Computed values

Q: What does DFT (PBEsol) give for ZnCoZr (Cmcm, No. 63) (+1.6% strain along [001], no Poisson relaxation)?
A: The lowest optical phonon frequency at Γ (imaginary shown as negative) is 130.3 cm^-1.

Task: estimate the PET-OMAD-S (machine-learned potential) result for Sr2PtTeO6 (C2/m).
Answer: lowest optical phonon frequency at Γ (imaginary shown as negative) 101.5 cm^-1, κl,avg (300 K) 5.886 W/(m·K) and mean κ_lat of the monoisotopic crystal at T = 300 K 5.905 W/(m·K)

Q: What does PBEsol+D3(BJ) give for KCl2 (I4/mmm, No. 139)?
A: The lowest optical phonon frequency at Γ (imaginary shown as negative) is 33.12 cm^-1.

Task: estimate the PET-OMat-S (machine-learned potential) result for MgScSe2 (R-3m).
Answer: lowest optical phonon frequency at Γ (imaginary shown as negative) 125.3 cm^-1

Q: What does rVV10 give for GaCl (Cmcm, No. 63) (uniaxially strained by +1.6% along [001])?
A: The lowest optical phonon frequency at Γ (imaginary shown as negative) is 51.32 cm^-1.

Task: estimate the DFT (PBEsol) result for InGaAl4P2Bi4 (Cm, No. 8).
Answer: lowest optical phonon frequency at Γ (imaginary shown as negative) 35.40 cm^-1

Task: estimate the optB88-vdW result for L12 NbRu3 (Pm-3m) (-2.4% biaxial strain in the (111) plane).
Answer: lowest optical phonon frequency at Γ (imaginary shown as negative) 129.8 cm^-1

Q: What does DFT (PBEsol) give for Mo2WTaSi8 (Pmmm, No. 47)?
A: The lowest optical phonon frequency at Γ (imaginary shown as negative) is 153.8 cm^-1, the electron-phonon interaction constant lambda is 0.210 and the electronic MFP λe (T = 300 K) is 11.59 nm.

Task: estimate the DFT (r2SCAN) result for Ga5InSb6 (P-4m2, No. 115).
Answer: lowest optical phonon frequency at Γ (imaginary shown as negative) 37.00 cm^-1, κl,avg (300 K) 17.01 W/(m·K), basal-plane (⊥ c) lattice thermal conductivity at T = 300 K 18.95 W/(m·K), c-axis component of the lattice thermal conductivity tensor at 300 K 13.13 W/(m·K) and mean κ_lat of the monoisotopic crystal at T = 300 K 17.26 W/(m·K)

Q: What does DFT (r2SCAN) give for BaSnZnSb2 (Cmc21) (at 2 GPa)?
A: The lowest optical phonon frequency at Γ (imaginary shown as negative) is 46.62 cm^-1.

Task: estimate the hybrid DFT (HSE06) result for AgSrSi3 (I4mm, No. 107) (+1.2% isotropic strain within the (110) plane).
Answer: lowest optical phonon frequency at Γ (imaginary shown as negative) 95.13 cm^-1

Task: estimate the PET-OMAD-S (machine-learned potential) result for Nb3TaSbN3 (Cm, No. 8).
Answer: lowest optical phonon frequency at Γ (imaginary shown as negative) 83.49 cm^-1

Task: estimate the SevenNet-0 (machine-learned potential) result for H4FeO2Br2 (C2/m, No. 12) (remark: doubtful: it relaxed to a cell whose proportions differ from the given one's by over 8%).
Answer: lowest optical phonon frequency at Γ (imaginary shown as negative) 29.20 cm^-1

Q: What does PET-OMat-S (machine-learned potential) give for TaAs (P-62m, No. 189)?
A: The lowest optical phonon frequency at Γ (imaginary shown as negative) is -25.12 cm^-1.

Q: What does DFT (r2SCAN) give for VSb2 (I4/mcm, No. 140) (cell parameters taken from FeSb2)?
A: The lowest optical phonon frequency at Γ (imaginary shown as negative) is 102.8 cm^-1.

Task: estimate the DFT (PBEsol) result for ZnSm2Y (P4mm).
Answer: lowest optical phonon frequency at Γ (imaginary shown as negative) 64.90 cm^-1

Task: estimate the PET-OMat-S (machine-learned potential) result for PbSiGe2 (C2/m, No. 12) (uniaxially strained by +2% along [010]).
Answer: lowest optical phonon frequency at Γ (imaginary shown as negative) 28.87 cm^-1

Q: What does MACE-MPA-0 (machine-learned potential) give for CrW3Si2C6 (P3m1, No. 156)?
A: The lowest optical phonon frequency at Γ (imaginary shown as negative) is -26.16 cm^-1.

Task: estimate the DFT (r2SCAN) result for Bi4GaIn3 (P-4m2, No. 115).
Answer: lowest optical phonon frequency at Γ (imaginary shown as negative) 23.44 cm^-1

Task: estimate the DFT (PBEsol) result for Cu2Cd2Ca3As4 (P-3m1, No. 164).
Answer: lowest optical phonon frequency at Γ (imaginary shown as negative) 48.79 cm^-1

Q: What does SOGGA give for LuLaO3 (P-6m2, No. 187)?
A: The lowest optical phonon frequency at Γ (imaginary shown as negative) is 84.78 cm^-1, the mean clamped-ion dielectric constant is 3.764, the polarization-averaged long-wavelength refractive index is 1.940 and the linear birefringence (e-ray index minus o-ray index) is 0.281.

Q: What does DFT (r2SCAN) give for ZnBe2SSe2 (Cmc2_1, No. 36)?
A: The lowest optical phonon frequency at Γ (imaginary shown as negative) is 84.61 cm^-1, the mean clamped-ion dielectric constant is 5.609 and the polarization-averaged long-wavelength refractive index is 2.368.

Q: What does optB88-vdW give for fluorite-type Sn2Pt (+2.4% isotropic strain within the (110) plane)?
A: The lowest optical phonon frequency at Γ (imaginary shown as negative) is 95.24 cm^-1.

Task: estimate the HISS result for AgPtHf4 (P4/mmm, No. 123).
Answer: lowest optical phonon frequency at Γ (imaginary shown as negative) 61.16 cm^-1